[MACE-MPA-0 (machine-learned potential)] orthorhombic Hf1 O8 Zr3 (space group Pmmm, no. 47): volume = 13.2 Å³/atom